[r2SCAN+U] MnLiP2O7 (space group C2, #5): Bader volume averaged over Li sites = 3.4 Å^3, Bader volume averaged over Mn sites = 8.0 Å^3, Bader volume averaged over P sites = 2.7 Å^3, Bader volume averaged over O sites = 14.3 Å^3
[r2SCAN+rVV10] C14H8CuN4S2 (space group C2/c, #15): electron occupation of the 3d subshell per copper atom = 9.2, normalized first moment of the occupied Cu 3d projected density of states about the VBM = -2.80 eV, electron occupation of the 2p subshell per carbon atom = 2.5, normalized first moment of the occupied C 2p projected density of states about the VBM = -5.35 eV, electron occupation of the 2p subshell per nitrogen atom = 3.6, normalized first moment of the occupied N 2p projected density of states about the VBM = -4.62 eV
[DFT-r2SCAN] SnGaInAg (space group Pmm2, #25): CIELAB lightness L* = 93, CIE 1976 a* coordinate = 1, CIE 1976 b* coordinate = -1, C*ab = 2
[DFT-r2SCAN] InRuZrSc (space group P4mm, #99): stiffness matrix element C11 = 237 GPa, stiffness matrix element C12 = 51.8 GPa, stiffness matrix element C13 = 86.4 GPa, stiffness matrix element C33 = 138 GPa, stiffness matrix element C44 = 67.6 GPa, stiffness matrix element C66 = 66.6 GPa
[DFT-r2SCAN] α-gadolinium metaborate: electric field gradient Vzz at Gd = -12.4 ×10²¹ V/m², Gd-site field-gradient asymmetry parameter = 0.24, abs(CQ) for Gd = 380 MHz, max. NQR freq. (Gd) = 192 MHz
[r2SCAN+U] Pa2NiO6 (space group Pnnm, #58): net magnetic moment μ = 0.00 μB per atom
[DFT-r2SCAN] NiMgP (space group P-62m, #189): nearest-neighbour bond length d(Ni–P) = 2.37 Å, nearest-neighbour bond length d(Mg–P) = 2.58 Å
[r2SCAN+rVV10] C12H7ClFN3 (space group P-1): electric field gradient Vzz at Cl = 35.7 ×10²¹ V/m², Cl-site field-gradient asymmetry parameter = 0.14, abs(CQ) for Cl = 70.6 MHz, max. NQR freq. (Cl) = 35.4 MHz, electric field gradient Vzz at F = 27.1 ×10²¹ V/m², F-site field-gradient asymmetry parameter = 0.19
[DFT-r2SCAN] W2Nb5 (space group I4/mmm, #139): stiffness matrix element C11 = 320 GPa, stiffness matrix element C12 = 160 GPa, stiffness matrix element C13 = 152 GPa, stiffness matrix element C33 = 298 GPa, stiffness matrix element C44 = 33.0 GPa, stiffness matrix element C66 = 44.6 GPa
[r2SCAN+rVV10] Pd3Rb4Br10 (space group I4/mmm, #139): net magnetic moment μ = 0.00 μB per atom
[r2SCAN+rVV10] La6As2TeSe3 (space group C2/m): electric field gradient Vzz at As = 0.88 ×10²¹ V/m², As-site field-gradient asymmetry parameter = 0.00, abs(CQ) for As = 6.63 MHz, max. NQR freq. (As) = 3.31 MHz, electric field gradient Vzz at Te = 1.12 ×10²¹ V/m², Te-site field-gradient asymmetry parameter = 0.09
[r2SCAN+U] Mn2Ta2O7 (space group C2/m): formation energy per atom = -2.76 eV/atom
[r2SCAN+U+rVV10] Mo2K3Br9 (space group P63/m, #176): nearest-neighbour bond length d(Mo–Br) = 2.56 Å, nearest-neighbour bond length d(K–Br) = 3.33 Å
[DFT-r2SCAN] Au3AgCa4 (space group Pmm2, #25): resistivity × MFP, worst axis = 19.9 ×10⁻¹⁶ Ω m²
[DFT-r2SCAN] Y2LaCaS4 (space group P2/m, #10): interband contribution to ε2 at 0.5 eV = 58, interband contribution to ε2 at 0.75 eV = 16, interband contribution to ε2 at 1 eV = 5.2, interband contribution to ε2 at 1.25 eV = 2.6, interband contribution to ε2 at 1.5 eV = 1.7, interband contribution to ε2 at 2 eV = 1.8
[DFT-r2SCAN] Y2NCl3 (space group Pbcn, #60): bulk elastic modulus = 65 GPa